Simulation summary

When BaBAsS4 in Pnma is calculated with r2SCAN+rVV10, the shear modulus is 14.0 GPa, the Young's modulus is 36.7 GPa, the negative ratio of transverse to axial strain is 0.31, the density ρ is 3.39 g/cm^3, the bulk modulus B is 29.0 GPa and the universal anisotropy is 3.9.

We ran DFT-r2SCAN on ZnInON in Pmc2_1 and found that its heat of formation is -0.81 eV per atom.

When BaLaPdSe3 in Cmcm is calculated with r2SCAN+rVV10, the maximum ρλ over the transport axes is 69.1 ×10⁻¹⁶ Ω m².

We ran r2SCAN shifted to the HSE06 gap on Rb2NpO4(O2) in Immm and found that its refractive index extrapolated to infinite wavelength is 1.75, its high-frequency dielectric constant is 3.08, its n at 589 nm is 1.80, its long-wavelength birefringence is 0.226, its birefringence at 589 nm is 0.228 and its photon energy hν at the 1 per micron onset of direct absorption is 2.62 eV.

We ran DFT-r2SCAN on Sc2MnCo3 in P6_3/mmc and found that its shear modulus is 41.1 GPa, its Young's modulus is 111 GPa, its negative ratio of transverse to axial strain is 0.35, its density ρ is 6.19 g/cm^3, its bulk modulus B is 120 GPa and its universal anisotropy is 1.1.

We ran r2SCAN+rVV10 on wurtzite indium antimonide and found that its Sb NQCC (absolute value) is 18.7 MHz and its frequency of the uppermost Sb NQR line is 5.62 MHz.

We ran DFT-r2SCAN on LuPt2Be in Cmcm and found that its DOS(E_F) is 0.29 per eV per atom.

When CaBiTi(PO4)3 in R3c is calculated with DFT-r2SCAN, the electron effective mass along c is 44 m₀.